Calculated properties

crystal  space group  system  functional  remark  result
CrMn2Ni  P4/mmm  -  DFT (r2SCAN)  doubtful  density of states within about 0.4 eV of the Fermi energy 0.740 states/eV per atom; largest on-site spin moment 3.295 Bohr magnetons
Zr2Fe2In  P4/mbm  Ti at the Zr position (TiZr), 1 in every 12 substituted  DFT (r2SCAN)  doubtful  density of states within about 0.4 eV of the Fermi energy 0.704 states/eV per atom; spin polarisation near the Fermi level -9.44 %; total spin moment per cell 19.9 Bohr magnetons; largest on-site spin moment 2.385 Bohr magnetons
Fe3Co4Pd3  P3m1  -  DFT (r2SCAN)  -  density of states within about 0.4 eV of the Fermi energy 0.784 states/eV per atom; spin polarisation near the Fermi level -65.05 %; largest on-site spin moment 2.926 Bohr magnetons
Mo4Pd7Pt  C2  -  DFT (PBEsol)  -  density of states within about 0.4 eV of the Fermi energy 0.651 states/eV per atom; excess enthalpy over a mechanical mixture of Immm MoPt2 and Immm MoPd2 -5.676 meV per atom
ordered MoP1.5As0.5  Cm  -  HISS  -  density of states within about 0.4 eV of the Fermi energy 0.119 states/eV per atom
LaMn4Al8  C2/m  Zn at the Al position (ZnAl) (10-fold site), 1 in every 16 substituted  DFT (r2SCAN)  not the ground state  density of states within about 0.4 eV of the Fermi energy 0.508 states/eV per atom; spin polarisation near the Fermi level -40.38 %; total spin moment per cell 23.35 Bohr magnetons; largest on-site spin moment 3.213 Bohr magnetons
Zr2BiO2  I4/mmm  -  TM  -  density of states within about 0.4 eV of the Fermi energy 0.327 states/eV per atom
La2Pt3Zn4In  P-4m2  neutral Zn-on-Pt antisite (8-fold site), 30-atom cell  DFT (r2SCAN)  -  density of states within about 0.4 eV of the Fermi energy 0.521 states/eV per atom
ZrIrAs  P31m  neutral As vacancy (next to 6 Ir and 3 Zr), 27-atom cell  rMGGAC  -  density of states within about 0.4 eV of the Fermi energy 0.402 states/eV per atom
RuCoGaGe  F-43m  -  DFT (PBEsol)  -  density of states within about 0.4 eV of the Fermi energy 0.478 states/eV per atom
ordered ScAs0.5Sb0.5  R-3m  -  hybrid DFT (HSE06)  -  density of states within about 0.4 eV of the Fermi energy 0.120 states/eV per atom
LaAg8Zn4  C2/m  neutral Ag on the Zn site (AgZn), supercell size: 26 atoms  DFT (r2SCAN)  -  density of states within about 0.4 eV of the Fermi energy 0.384 states/eV per atom
MgY2Sn9  P4/mmm  -  BEEF-vdW  -  density of states within about 0.4 eV of the Fermi energy 0.497 states/eV per atom
PdAl3  Pnma  -  DFT (LDA)  -  density of states within about 0.4 eV of the Fermi energy 0.257 states/eV per atom
Nb6SnSe8  P-3  Br at the Se position (BrSe) (6-fold site), 1 in every 16 substituted  DFT (LDA)  doubtful: the average over energy may be far from the value at the Fermi level itself, and can even change the other way  density of states within about 0.4 eV of the Fermi energy 0.363 states/eV per atom
Ti4TaGe3  I4/mcm  -  BEEF-vdW  -  density of states within about 0.4 eV of the Fermi energy 0.858 states/eV per atom
Zr3Pd4P4  Immm  neutral P self-interstitial (P_i), supercell size: 33 atoms  OFR2  doubtful: the cell, or its vacuum, may be too small for this result  density of states within about 0.4 eV of the Fermi energy 0.385 states/eV per atom
MoReS3Te  Pm  Bi substituting for Mo (3-fold site), 1 in 4  rVV10  -  density of states within about 0.4 eV of the Fermi energy 0.447 states/eV per atom
cubic BaFeO3  -  -  r²SCAN+rVV10  -  density of states within about 0.4 eV of the Fermi energy 0.160 states/eV per atom; spin polarisation near the Fermi level 36.30 %; largest on-site spin moment 3.405 Bohr magnetons
RuRhAl2  Fm-3m  neutral Ru vacancy defect (VRu), supercell size: 32 atoms  DFT (PBEsol)  doubtful  density of states within about 0.4 eV of the Fermi energy 0.389 states/eV per atom
Nb2MoAl3N6  P3m1  neutral Al vacancy (site 3 of 3), 48-atom cell  DFT (r2SCAN)  -  density of states within about 0.4 eV of the Fermi energy 0.418 states/eV per atom
LaRh2GaGe  I4mm  Al at the Ga position (AlGa), 1 in every 5 substituted  DFT (PBEsol)  -  density of states within about 0.4 eV of the Fermi energy 0.502 states/eV per atom
HgSb2  P-3m1  neutral N interstitial, 27-atom cell  r²SCAN+rVV10  -  density of states within about 0.4 eV of the Fermi energy 0.285 states/eV per atom
IrWO5  Amm2  -  hybrid DFT (HSE06)  -  density of states within about 0.4 eV of the Fermi energy 0.200 states/eV per atom